First-principles data

magnesium silicide (Mg2Si) in P4/nmm, neutral Mg_{Si}, 24-atom cell, Mg-rich
functional: r2SCAN
formation energy: 1.3 eV

Ti6PtTe2 in P-62m, neutral Pt_{Te}, 27-atom cell, from the pure elements
functional: r2SCAN
formation energy: -0.1 eV

TiRu4NiAl2 in R-3m, neutral V_{Al}, 32-atom cell, from the pure elements
functional: r2SCAN
formation energy: 5.0 eV

Pt4Ag5 in I4/mmm, neutral Pt-on-Ag antisite (next to 6 Ag and 6 Pt), 27-atom cell, Ag-rich
functional: PBEsol
formation energy: 0.0 eV

MgHg4STe4 in Imm2, neutral S_{Te} (site 1 of 4), 50-atom cell, from the pure elements
functional: r2SCAN
formation energy: 0.1 eV

In2Ga2BAs5 in Cm, neutral V_{As} (site 5 of 5), 50-atom cell, from the pure elements
functional: r2SCAN
formation energy: 1.7 eV

Mo3VS5Se3 in P3m1, neutral Mo vacancy (site 3 of 3), 36-atom cell, from the pure elements
functional: HSE06+D3(BJ)
remark: doubtful: it includes the strain energy of another functional's geometry
formation energy: 6.9 eV

Ti8CN4 in R-3m, neutral V_{N} (site 1 of 2), 26-atom cell, from the pure elements
functional: MACE-MPA-0 (machine-learned potential)
formation energy: 3.5 eV

Hf3Rh4In in R-3m, neutral O_{i}, 32-atom cell, from the pure elements
functional: MACE-MPA-0 (machine-learned potential)
formation energy: -2.9 eV

Hf6NbC7 in R-3m, neutral C_{i}, 42-atom cell, from the pure elements
functional: HSE06
remark: doubtful: it includes the strain energy of another functional's geometry
formation energy: 4.2 eV

W5Mo7 in P2/m, neutral Mo vacancy (site 3 of 4), 24-atom cell, Mo-rich
functional: r2SCAN
formation energy: 3.4 eV

Ba3Ge4 in Cmmm, neutral V_{Ba} (site 2 of 5), 28-atom cell, Ba-rich
functional: LDA
remark: doubtful: it includes the strain energy of another functional's geometry
formation energy: 3.3 eV

CaScPt2Al in I-4m2, neutral Al-on-Ca antisite, 25-atom cell, from the pure elements
functional: r²SCAN+rVV10
remark: doubtful: it includes the strain energy of another functional's geometry
formation energy: 1.7 eV

Cd2HgS3 in P3m1, neutral Hg-on-Cd antisite (site 2 of 2), 24-atom cell, from the pure elements
functional: LAK
remark: doubtful: it includes the strain energy of another functional's geometry
formation energy: 1.8 eV

Cs3RbS2 in P-4m2, neutral V_{Cs} (site 3 of 3), 24-atom cell, from the pure elements
functional: PBEsol+D3(BJ)
remark: doubtful: it includes the strain energy of another functional's geometry
formation energy: 3.2 eV

In5AlAs3Sb3 in Pm, neutral V_{In} (site 1 of 5), 24-atom cell, from the pure elements
functional: r²SCAN+D3(BJ)-ATM
remark: doubtful
formation energy: 2.9 eV